First-principles data

HSE06 predicts that PbAcO₂Cl (Cmcm, No. 63) has a theoretical band gap Eg of 3.99 eV.

HSE06 predicts that InBO₂ (P6₃/m, No. 176) has a theoretical band gap Eg of 2.32 eV.